First-principles data

When ZnSrBaAs2 (Cmc21, No. 36) is calculated with r2SCAN+rVV10 shifted to the HSE06 gap, the calculated energy difference ΔE (absorption onset minus band gap) is 0.20 eV, the direct absorption edge (α = 10 μm⁻¹) is 2.29 eV, the direct-transition absorption coefficient α(589 nm) is 7.6 per μm and the maximum theoretical PV efficiency for a 0.5-micrometer-thick absorber (direct absorption only) is 27.5 %. We ran r2SCAN shifted to the HSE06 gap + SOC on Tl3KBr4 (Cmmm, No. 65) and found that its calculated energy difference ΔE (absorption onset minus band gap) is 0.08 eV, its direct absorption edge (α = 10 μm⁻¹) is 3.60 eV, its direct-transition absorption coefficient α(589 nm) is 0.00 per μm and its maximum theoretical PV efficiency for a 0.5-micrometer-thick absorber (direct absorption only) is 9.1 %. We ran r2SCAN+rVV10 shifted to the HSE06 gap on AgLaSrTe3 (Pnma, No. 62) and found that its calculated energy difference ΔE (absorption onset minus band gap) is 0.38 eV, its direct absorption edge (α = 10 μm⁻¹) is 2.87 eV, its direct-transition absorption coefficient α(589 nm) is 1.6 per μm and its maximum theoretical PV efficiency for a 0.5-micrometer-thick absorber (direct absorption only) is 17.8 %. When V4BaO9 (P2/c, No. 13) is calculated with r2SCAN+U shifted to the HSE06 gap, the calculated energy difference ΔE (absorption onset minus band gap) is 0.05 eV, the direct absorption edge (α = 10 μm⁻¹) is 2.83 eV, the direct-transition absorption coefficient α(589 nm) is 0.00 per μm and the maximum theoretical PV efficiency for a 0.5-micrometer-thick absorber (direct absorption only) is 10.5 %.